cubic AcB6 (space group #221), H(i) | revTPSS | change in total magnetic moment of the cell on adding one H atom: 0.00 μ_B
triclinic Na13Nb4O17 (space group #2) | r2SCAN | D_calc: 3.84 g/cm^3 | decomposition energy ΔEd (compound minus competing phases): 25 meV atom⁻¹ | E_coh per atom: 4.93 eV per atom
triclinic Ca2Ag4Sn3GeCl16 (space group #1) | r²SCAN+rVV10 | modulus of elasticity in shear: 6 GPa | Young's modulus E: 15 GPa
orthorhombic ErOF (space group #62) | r2SCAN (remark: 4f levels left out) | electron–phonon contribution to dE_g/dT near 300 K (r2SCAN phonons, no thermal expansion): -0.884 meV/K
orthorhombic Sc3ZrSi3Bi (space group #63) | r²SCAN+rVV10 | atomic volume: 19.9 Å3/atom
beta-ThCl4 | r2SCAN | formation energy per atom: -2.50 eV per atom [experimental value: formation enthalpy -1186.6 kJ/mol (298.15 K)]
monoclinic CuNi40IrTe32 (space group #6) | r2SCAN | atomic volume: 18.9 Å3/atom
hexagonal Ca23HgSb8(BO3)8 (space group #187), (11-22) face | r2SCAN (remark: perhaps lowered by a distortion) | surface energy σ: 1.11 J m⁻²
orthorhombic Ba29MoO32 (space group #65) | r2SCAN | D_calc: 5.75 g/cm^3 | decomposition energy ΔEd (compound minus competing phases): 75 meV atom⁻¹ | E_coh per atom: 5.20 eV per atom
cubic Ru9Al7 (space group #221) | PBEsol | K0: 232 GPa
orthorhombic RuP (space group #62), (101) face | RPBE | RPBE-calculated hydrogen adsorption energy ΔE_H*: -0.28 eV
Sc2Ta2W3Re2 (space group P-3m1) | r²SCAN+rVV10 | atomic volume: 16.8 Å3/atom